* non-crystalline InGaZnO4, O atom (bonded to 1 Ga and 2 Zn; 2.98 Å from the defect) at an O vacancy holding one H (charge -1; as H on metal; the missing O was bonded to 2 In, 1 Ga and 1 Zn; nearest metals Zn at 1.6 Å, Ga at 2.2 Å, In at 2.4 Å, Ga at 3.1 Å and In at 3.3 Å): LAK on r²SCAN geometries (remark: such values missed their lab check; a learned potential made the glass; metals trap two of the electrons, and in HSE06 such forms are almost never as stable as charge +1) C_Q(¹⁷O) 4.88 MHz
* NH2NH adsorbed on Ru(0001) already carrying 6.9 Cl adatoms per square nanometre, supercell area of 1.02 nm²: r²SCAN+rVV10//rev-vdW-DF2 (remark: the same calculation in rev-vdW-DF2 missed its lab check on clean surfaces) reaction energy of formation from gaseous NH3 and gaseous H2 0.85 eV, ΔE_ads relative to the clean surface (positive = weaker adsorption) 0.80 eV
* BuOH adsorbed on dried amorphous SiO2, with strained, exposed Si and 1.4 free OH per nm², 0.69 intact molecules per nm²: r²SCAN+rVV10 (remark: one small patch, and a learned potential made the glass; the surface is metastable, as it has a lower form) net Bader charge of the adsorbate 0.03 e, vacuum level shift upon adsorption -0.89 eV
* monoclinic HfO2 in P21/c, interstitial H next to interstitial N, charge -1, spin 1/2, about C1 symmetry, nucleus: Hf with 7 O at 2.12 to 2.30 Å, 1 N at 2.21 Å and 1 H at 2.45 Å, 2.21 Å from the atom with the most spin: DD-PBE0 on HSE06 geometries (remark: this charge is never the stable one) ∫(ρ↑ − ρ↓) dV over the atom's Voronoi cell -0.010 electrons
* clean Si(100)-p(2×2) with buckled dimers, band of the symmetric C-H stretch of CH3 bonded to N (the higher in wavenumber of 2 such; one mode per cell) at the reacting site after the step Hf(NEtMe)4 → Hf(NEtMe)3* + NEtMe*, 1.2 nm² surface cell: PBEsol (remark: not checked against measurements; the product may have lower forms; rough, from few k-points) integrated IR absorption intensity per cell, summed over both in-plane polarisations 73 km/mol